Ir(CH₃NC(CH₃)NCH₂) on the Ir(111) surface / rev-vdW-DF2 / net Bader charge on the adsorbate: -0.16 e / work function change on adsorption (one adsorbate per 1.03 nm²): -1.87 eV / highest harmonic wavenumber of the adsorbate: 3078 cm-1